Computed values

crystal  space group  theory  remark  B/G ratio  speed of sound (longitudinal) [km s⁻¹]  S-wave velocity VS [km s⁻¹]  average sound velocity [km s⁻¹]  T_Debye [K]  κ_min [W/mK]  experimental value
KAu4In6  P-6m2, hexagonal  r2SCAN  metallic, and in good metals electrons carry most of the heat  3.02  3.09  1.48  1.67  174  0.41  -
claudetite II (arsenic trioxide)  -  r2SCAN+rVV10  -  1.51  3.11  1.84  2.04  241  0.60  As2O3 (phase not stated): Debye temperature 140 K (measured at about half the Debye temperature)
C12H16BN6NaS3  P-1, triclinic  r2SCAN+rVV10  -  1.99  3.79  2.08  2.32  314  0.92  -
CaCoN  P42/mmc, tetragonal  r2SCAN  -  1.84  6.70  3.76  4.18  506  1.3  -
K2CrH2F8  P21/c, monoclinic  r2SCAN+U  -  1.58  3.65  2.14  2.37  296  0.78  -
Hf4C2BiAs  P-6m2, hexagonal  r2SCAN  metallic, and in good metals electrons carry most of the heat  1.82  4.58  2.58  2.87  332  0.82  -
V6FePd  Pm-3, cubic  r2SCAN  metallic, and in good metals electrons carry most of the heat  1.96  6.72  3.71  4.13  522  1.4  -
BiGaWO6  P-31c, trigonal  r2SCAN  -  2.30  5.41  2.84  3.17  405  1.1  -
Ca5In2As6  Pbam, orthorhombic  r2SCAN+rVV10  -  1.55  4.70  2.77  3.06  312  0.67  -
Nb2Co3Ir3  Pm, monoclinic  r2SCAN  metallic, and in good metals electrons carry most of the heat  1.94  5.41  2.99  3.34  415  1.1  -
Ta2Pt9Cu  P4/mmm, tetragonal  r2SCAN  metallic, and in good metals electrons carry most of the heat  2.60  4.47  2.25  2.52  303  0.81  -
FeCH3PO3·H2O  P21, monoclinic  r2SCAN+rVV10  -  2.33  3.92  2.05  2.29  321  0.99  -
CsErSiS4  P212121  r2SCAN+rVV10  -  1.91  3.48  1.93  2.15  216  0.47  -
MnSiB  P21/m, monoclinic  r2SCAN  -  1.32  8.94  5.49  6.06  842  2.4  -
NiSiTe  Pca21  r2SCAN  metallic, and in good metals electrons carry most of the heat  1.62  5.34  3.11  3.45  394  0.95  -
Co3Si  Cmcm  r2SCAN  metallic, and in good metals electrons carry most of the heat  2.06  6.79  3.68  4.11  559  1.6  -
ScTi2AlC  P4/mmm, tetragonal  r2SCAN  metallic, and in good metals electrons carry most of the heat  1.29  8.62  5.32  5.87  699  1.7  -
Er2Cu2In  P4/mbm, tetragonal  r2SCAN  metallic, and in good metals electrons carry most of the heat  2.21  3.73  1.98  2.22  242  0.58  -
La5Ga2Si  I4/mcm, tetragonal  r2SCAN  metallic, and in good metals electrons carry most of the heat  2.33  3.50  1.83  2.05  198  0.42  -
CoNi3Pt  P21/m, monoclinic  r2SCAN  metallic, and in good metals electrons carry most of the heat  3.55  4.98  2.25  2.54  333  1.0  -
Sc2CoAl3  P63/mmc, hexagonal  r2SCAN  metallic, and in good metals electrons carry most of the heat  1.24  7.64  4.76  5.25  614  1.5  -
ZrVPt6  P4/mmm  r2SCAN  metallic, and in good metals electrons carry most of the heat  2.27  4.70  2.48  2.77  330  0.86  -
RbBS3  P21/c, monoclinic  r2SCAN  -  1.72  3.52  2.02  2.24  231  0.51  -
YSbTe  I4/mmm, tetragonal  r2SCAN+rVV10  metallic, and in good metals electrons carry most of the heat  1.72  4.22  2.42  2.68  263  0.55  -